Simulation summary

| formula | symmetry | system | theory | remark | conduction-band effective mass [m_0] |
|---|---|---|---|---|---|
| Si2CN4 | Aea2 | -0.5% uniaxial strain along [010] | r2SCAN+rVV10 | doubtful: the result may have an error that comes from the set-up or the analysis | 1.05 |
| Rb2LaSbTe3S | Pm | - | DFT (r2SCAN) | doubtful | 0.33 |